{"compound": "Zr2Si", "space_group": "I4/mcm", "system": "0.2 at.% excess Zr", "method": "RPBE + transition-state theory with r2SCAN vibrations", "remark": "the same calculation in r2SCAN missed its lab check on diffusion in compounds; a lower path may exist", "Arrhenius activation energy of the c-axis mass-transport diffusion coefficient of complete formula units (not a tracer coefficient) at 300 °C [eV]": 1.96, "log10[Df.u. (cm² s⁻¹)] for net mass transport, not tracer diffusion, at 100 °C, ∥ c": -31.1, "log10[Df.u. (cm² s⁻¹)] for net mass transport, not tracer diffusion, at 300 °C, ∥ c": -21.7, "log10[Df.u. (cm² s⁻¹)] for net mass transport, not tracer diffusion, at 400 °C, ∥ c": -19.1}
{"compound": "PtAl", "space_group": "P2₁3, cubic", "system": "Pt-rich by 0.2 at.%", "method": "r2SCAN + transition-state theory with r2SCAN vibrations", "remark": "this method missed its lab check on diffusion in compounds; a lower path may exist", "activation energy for net-transport (non-tracer) diffusion of whole formula units at 300 °C [eV]": 1.85, "log10 D of whole formula units (D in cm²/s, net transport, not tracer) at 100 °C": -29.3, "log10 D of whole formula units (D in cm²/s, net transport, not tracer) at 300 °C": -20.4, "log10 D of whole formula units (D in cm²/s, net transport, not tracer) at 400 °C": -18.0, "D0 for net transport of whole formula units (not tracer) [cm²/s]": 8e-05, "ΔV* for diffusion of whole formula units (net transport, not tracer) [atomic volumes]": 0.83}
{"compound": "RhSi", "space_group": "Pnma", "system": "stoichiometric crystal", "method": "PBEsol + transition-state theory with r2SCAN vibrations", "remark": "the same calculation in r2SCAN missed its lab check on diffusion in compounds; a lower path may exist", "Arrhenius activation energy of the c-axis mass-transport diffusion coefficient of complete formula units (not a tracer coefficient) at 300 °C [eV]": 5.13, "log10[Df.u. (cm² s⁻¹)] for net mass transport, not tracer diffusion, at 100 °C, ∥ c": -66.1, "log10[Df.u. (cm² s⁻¹)] for net mass transport, not tracer diffusion, at 300 °C, ∥ c": -41.9, "log10[Df.u. (cm² s⁻¹)] for net mass transport, not tracer diffusion, at 400 °C, ∥ c": -35.2}
{"compound": "dinickel silicide", "space_group": "Pnma, orthorhombic", "system": "Ni-rich by 0.2 at.%", "method": "RPBE + transition-state theory with r2SCAN vibrations", "remark": "the same calculation in r2SCAN missed its lab check on diffusion in compounds; a lower path may exist", "local Arrhenius slope −kB ∂ln D/∂(1/T) at 300 °C for net-transport, non-tracer D of whole formula units along b [eV]": 1.82, "common logarithm of the b-axis net-transport diffusivity (not the tracer value) of whole formula units in cm²/s at 100 °C": -26.9, "common logarithm of the b-axis net-transport diffusivity (not the tracer value) of whole formula units in cm²/s at 300 °C": -18.1, "common logarithm of the b-axis net-transport diffusivity (not the tracer value) of whole formula units in cm²/s at 400 °C": -15.8}
{"compound": "CuAl", "space_group": "C2/m, monoclinic", "system": "at stoichiometry, unit cell with monoclinic angle β = 125°", "method": "RPBE + transition-state theory with r2SCAN vibrations", "remark": "the same calculation in r2SCAN missed its lab check on diffusion in compounds; leaves out a mechanism that could be faster; a lower path may exist", "Arrhenius activation energy of the c-axis mass-transport diffusion coefficient of complete formula units (not a tracer coefficient) at 300 °C [eV]": 1.69, "log10[Df.u. (cm² s⁻¹)] for net mass transport, not tracer diffusion, at 100 °C, ∥ c": -22.9, "log10[Df.u. (cm² s⁻¹)] for net mass transport, not tracer diffusion, at 300 °C, ∥ c": -15.0, "log10[Df.u. (cm² s⁻¹)] for net mass transport, not tracer diffusion, at 400 °C, ∥ c": -12.8}
{"compound": "copper dialuminide", "space_group": "I4/mcm, tetragonal", "system": "Cu-rich by 0.2 at.%", "method": "PBEsol + transition-state theory with r2SCAN vibrations", "remark": "the same calculation in r2SCAN missed its lab check on diffusion in compounds; a lower path may exist", "Ea of the formula-unit net-transport diffusivity (not tracer) at 300 °C, ⊥ c [eV]": 1.98, "lg(D⊥c/(cm²/s)) for net, non-tracer transport of complete formula units, T = 100 °C": -27.7, "lg(D⊥c/(cm²/s)) for net, non-tracer transport of complete formula units, T = 300 °C": -18.5, "lg(D⊥c/(cm²/s)) for net, non-tracer transport of complete formula units, T = 400 °C": -15.9}
{"compound": "Ru₂Al₃", "space_group": "I4/mmm, tetragonal", "system": "Ru-rich by 0.2 at.%", "method": "RPBE + transition-state theory with r2SCAN vibrations", "remark": "the same calculation in r2SCAN missed its lab check on diffusion in compounds; a lower path may exist; uses lower magnetic states in which it wasn't relaxed", "Arrhenius activation energy of the c-axis mass-transport diffusion coefficient of complete formula units (not a tracer coefficient) at 300 °C [eV]": 3.12, "log10[Df.u. (cm² s⁻¹)] for net mass transport, not tracer diffusion, at 100 °C, ∥ c": -44.1, "log10[Df.u. (cm² s⁻¹)] for net mass transport, not tracer diffusion, at 300 °C, ∥ c": -29.4, "log10[Df.u. (cm² s⁻¹)] for net mass transport, not tracer diffusion, at 400 °C, ∥ c": -25.3}
{"compound": "Al3Ni", "space_group": "Pnma", "system": "0.2 at.% excess Ni", "method": "PBEsol + transition-state theory with r2SCAN vibrations", "remark": "the same calculation in r2SCAN missed its lab check on diffusion in compounds; leaves out a mechanism that could be faster; a lower path may exist", "local Arrhenius slope −kB ∂ln D/∂(1/T) at 300 °C for net-transport, non-tracer D of whole formula units along b [eV]": 1.86, "common logarithm of the b-axis net-transport diffusivity (not the tracer value) of whole formula units in cm²/s at 100 °C": -27.1, "common logarithm of the b-axis net-transport diffusivity (not the tracer value) of whole formula units in cm²/s at 300 °C": -18.3, "common logarithm of the b-axis net-transport diffusivity (not the tracer value) of whole formula units in cm²/s at 400 °C": -15.9}
{"compound": "Al₂La", "space_group": "Fd3̄m, cubic", "system": "La-rich by 0.2 at.%", "method": "RPBE + transition-state theory with r2SCAN vibrations", "remark": "the same calculation in r2SCAN missed its lab check on diffusion in compounds; a lower path may exist", "activation energy for net-transport (non-tracer) diffusion of whole formula units at 300 °C [eV]": 1.50, "log10 D of whole formula units (D in cm²/s, net transport, not tracer) at 100 °C": -24.9, "log10 D of whole formula units (D in cm²/s, net transport, not tracer) at 300 °C": -17.8, "log10 D of whole formula units (D in cm²/s, net transport, not tracer) at 400 °C": -15.9}
{"compound": "HfSi", "space_group": "Pnma", "system": "stoichiometric crystal", "method": "RPBE + transition-state theory with r2SCAN vibrations", "remark": "the same calculation in r2SCAN missed its lab check on diffusion in compounds; a lower path may exist", "local Arrhenius slope −kB ∂ln D/∂(1/T) at 300 °C for net-transport, non-tracer D of whole formula units along a [eV]": 5.51, "common logarithm of the a-axis net-transport diffusivity (not the tracer value) of whole formula units in cm²/s at 100 °C": -73.9, "common logarithm of the a-axis net-transport diffusivity (not the tracer value) of whole formula units in cm²/s at 300 °C": -47.9, "common logarithm of the a-axis net-transport diffusivity (not the tracer value) of whole formula units in cm²/s at 400 °C": -40.7}
{"compound": "Pt₂Al₃", "space_group": "P3̄m1, trigonal", "system": "Al-rich by 0.2 at.%", "method": "r2SCAN + transition-state theory with r2SCAN vibrations", "remark": "this method missed its lab check on diffusion in compounds; a lower path may exist", "Arrhenius activation energy of the c-axis mass-transport diffusion coefficient of complete formula units (not a tracer coefficient) at 300 °C [eV]": 3.60, "log10[Df.u. (cm² s⁻¹)] for net mass transport, not tracer diffusion, at 100 °C, ∥ c": -49.8, "log10[Df.u. (cm² s⁻¹)] for net mass transport, not tracer diffusion, at 300 °C, ∥ c": -32.9, "log10[Df.u. (cm² s⁻¹)] for net mass transport, not tracer diffusion, at 400 °C, ∥ c": -28.2, "D0 for net transport of whole formula units (not tracer), ∥ c [cm²/s]": 0.06, "ΔV* of the net-transport diffusivity of whole formula units (not tracer), along c [atomic volumes]": 1.15}
{"compound": "pentamolybdenum trisilicide", "space_group": "I4/mcm, tetragonal", "system": "Mo-rich by 0.2 at.%", "method": "PBEsol + transition-state theory with r2SCAN vibrations", "remark": "the same calculation in r2SCAN missed its lab check on diffusion in compounds; a lower path may exist", "Arrhenius activation energy of the c-axis mass-transport diffusion coefficient of complete formula units (not a tracer coefficient) at 300 °C [eV]": 3.71, "log10[Df.u. (cm² s⁻¹)] for net mass transport, not tracer diffusion, at 100 °C, ∥ c": -50.0, "log10[Df.u. (cm² s⁻¹)] for net mass transport, not tracer diffusion, at 300 °C, ∥ c": -32.5, "log10[Df.u. (cm² s⁻¹)] for net mass transport, not tracer diffusion, at 400 °C, ∥ c": -27.7}